## hydrogen-terminated Si(001)-2×1 surface with SB steps in the rebonded configuration, reaction SiHCl3(g) + H* → SiHCl2* + HCl(g) (exchange with a surface group; the two bonds swap partners) at a surface Si atom that is rebonded to a step, periodic surface cell, 4.73 nm²
RPBE//r2SCAN+rVV10 results
remark: not checked against measurements
E_ads of the unreacted molecule (negative = bound): 0.36 eV
energy of reaction between isolated reactants and isolated products: 0.84 eV
reaction energy excluding product desorption (separated reactants to adsorbed products): 1.15 eV
desorption energy of the gaseous product: -0.31 eV

## low-cristobalite SiO₂(101) carrying 4.9 single silanol (≡Si–OH) sites per nm², etch step (*O)3SiF + SF4(g) → (*O)2SiF2 + *OSF3 (SF4 breaking the Si-O back bond), supercell cross-section 1.63 nm²
r2SCAN+rVV10 results
remark: not checked against measurements
adsorption energy ΔE_ads of the unreacted species (more negative = more strongly bound): -0.59 eV
energy of the product state with respect to the non-interacting reactants: 0.45 eV